surface reaction SiH<sub>2</sub>Br_ads → SiHBr_ads + H_ads on C54-type TiSi<sub>2</sub>(131) terminated by both Si and Ti atoms (axis convention a < b < c) | rev-vdW-DF2 (remark: not checked against measurements) | reaction energy (each species adsorbed separately) -0.22 eV
amorphous SiO<sub>2</sub> surface bearing 4.1 OH groups per nm², reaction O-H* + O-Hf(NEtMe)3* → (O)2Hf(NEtMe)2* + HNEtMe (later ligand exchange; following O-H* + Hf(NEtMe)4 → O-Hf(NEtMe)3* + HNEtMe; the grafted Hf is bonded to one O of the surface), surface cell area 1.45 nm² | ωB97M-V//r2SCAN+rVV10 (remark: not checked against measurements; may be largely strain; one patch of a glass that a learned potential made) | reaction energy (to the separated products) -0.07 eV | reaction energy (to the adsorbed products, before desorption) -0.76 eV | desorption energy of the gaseous product 0.69 eV